PBEsol predicts that Mg2LiInSe4 in Cm has a hole effective mass (harmonic mean over directions) of 0.585 m0. PBEsol predicts that Au<sub>4</sub>BiSbTl<sub>2</sub> in Fmmm, orthorhombic has a formation energy of 0.0 eV/atom. r2SCAN+D3(BJ) predicts that BePbSb2 in I-42d (+2% biaxial strain in the (100) plane) has a D(E) averaged from about 0.2 eV below to about 0.2 eV above E<sub>F</sub> of 0.102 states/eV per atom, an elastic strain energy of 5.064 meV per atom and a mean biaxial stress (tension positive) of 1.386 GPa. r²SCAN predicts that barium monoferrite (BaFe2S4) in I4/m has a maximum local spin moment of 3.243 Bohr magnetons. r²SCAN predicts that TiNb3Ru in R3m has a D(E) averaged from about 0.4 eV below to about 0.4 eV above E<sub>F</sub> of 0.895 states/eV per atom, a highest zone-center phonon frequency of the computed cell of 259.6 cm⁻¹ and a formation energy referenced to the R-3m phases of Ti<sub>4</sub>Ru and Nb<sub>4</sub>Ru of 34.41 meV per atom. PBEsol gives AuHfLu<sub>2</sub> in P4/mmm, tetragonal a theoretical energy band gap of 0.0 eV. HSE06 gives Au<sub>2</sub>InSb in Pm, monoclinic (remark: doubtful: it relaxed to a cell whose proportions differ from the given one's by over 8%) a mean atomic volume of 22 Å^3/atom. PET-OMat-S (machine-learned potential) predicts that Rb3AuBr2 in I4/mmm has a bulk modulus K of 10 GPa. r2SCAN+rVV10 gives Hf<sub>2</sub>Se<sub>4</sub>Te<sub>2</sub>V in P3m1, trigonal a formation energy of -1.1 eV/atom. PBEsol gives BaPbSSe in R3m, rhombohedral a mean long-wavelength refractive index of 2.868. SevenNet-l3i5 (machine-learned potential) gives Cd<sub>2</sub>OS in P3m1, trigonal (at 2 GPa) (remark: without LO-TO splitting) a highest optical phonon frequency at Γ of 387 cm⁻¹. LDA predicts that calcium-intercalated graphite (C<sub>6</sub>Ca) has a formation energy of -0.1 eV/atom.